AgV2O6 in P-1 by r2SCAN+rVV10 -> total magnetic moment per atom 0.0 μB/atom
HgCdI4 in P-4m2 by rev-vdW-DF2 -> total magnetic moment per atom 0.0 μB/atom
hexagonal SrPaN2 in P63/mmc, hexagonal by GGA-PBEsol -> total magnetic moment per atom 0.0 μB/atom
rhombohedral indium gallium zinc oxide in R3m, rhombohedral by r²SCAN -> total magnetic moment per atom 0.0 μB/atom
tetragonal Mg2RhGe2 in P4/mbm, tetragonal by r²SCAN -> total magnetic moment per atom 0.0 μB/atom
TiB2O5 in C2 by r2SCAN+rVV10 -> total magnetic moment per atom 0.0 μB/atom
monoclinic BiAl(BO3)2 in C2, monoclinic by r²SCAN -> total magnetic moment per atom 0.0 μB/atom
rhombohedral lanthanum monohydride in R-3m, rhombohedral by r2SCAN+rVV10 -> total magnetic moment per atom 0.3 μB/atom
hexagonal silver diboride in P-6m2, hexagonal by GGA-PBEsol -> total magnetic moment per atom 0.0 μB/atom
orthorhombic Sr2AuN in Cmcm, orthorhombic by r²SCAN -> total magnetic moment per atom 0.0 μB/atom
Ba2NiTiO6 in P-3m1 by r2SCAN+rVV10 -> total magnetic moment per atom 0.0 μB/atom
KLiCuF5 in Amm2 by HSE -> total magnetic moment per atom 0.0 μB/atom
tetragonal BaCaTi2O6 in I4mm, tetragonal by r²SCAN -> total magnetic moment per atom 0.0 μB/atom
NaAsSe2 in Pm by r²SCAN -> total magnetic moment per atom 0.0 μB/atom
rhombohedral CaAg2Sn2Te4 in R-3m, rhombohedral by GGA-PBE -> total magnetic moment per atom 0.0 μB/atom
rhombohedral SrZr(BO3)2 in R-3, rhombohedral by r²SCAN -> total magnetic moment per atom 0.0 μB/atom